DFT results

compound; space group; system; theory; remark; result
CsCaSbCl6; P312, No. 149; -0.5% (0001) biaxial strain; LDA; doubtful: it relaxed to a cell whose proportions differ from the given one's by over 8%; cell volume per atom 31.2 Å³ per atom
SrIr2B2; Fddd, No. 70; -; HSEsol; -; calculated bandgap 0.00 eV
RbKHgSb; F-43m, No. 216; -; r2SCAN; -; cell volume per atom 34.0 Å³ per atom
fluorosilane (SiH3F); P21/c, No. 14; -; HSE06+D3; -; "d_min(H–first shell) 1.472 Å; longest H bond length in the first coordination shell 1.476 Å"
C10H6Cl2AuI4N2; P-1, No. 2; -; HSE06+D3(BJ); doubtful: it includes the strain energy of another functional's geometry; formation energy from the elements 0.03 eV/atom
CuMoF6; P3, No. 143; -; PBEsol; doubtful; "mass density 4.198 g/cm³; average nearest-neighbor distance 1.922 Å; lattice constant a 5.233 Å; lattice parameter c 13.68 Å"
MgTlO6Br; P312, No. 149; -; PBEsol; -; incompressibility 119 GPa
Cd5SSeTe3; R3m, No. 160; +1.5% (0001) biaxial strain; HSE06; -; calculated bandgap 1.06 eV
RaCrS2; P4/nmm, No. 129; +4.5% (001) biaxial strain; LDA; -; cell volume per atom 24.9 Å³ per atom
zirconium silicon telluride (ZrSiTe); -; two-dimensional crystal, uniaxial strain εxx = +2%, x ∥ shortest lattice vector; r2SCAN; -; calculated bandgap 0.00 eV
aluminum antimonide (AlSb); Cm, No. 8; -; r2SCAN; doubtful; DOS within ~0.2 eV of EF 0.244 states/eV per atom
ordered Sr0.25Ca0.75Po; Pm-3m, No. 221; +1.5% (110) biaxial strain; PBEsol; -; "photon energy at which the absorption coefficient reaches 10 μm⁻¹ 2.298 eV; optical reflectivity at a wavelength of 589 nm 32.34 %; RI at 589 nm 3.613; 589 nm extinction coefficient 0.285; RI at 193 nm 1.032; 193 nm extinction coefficient 2.111"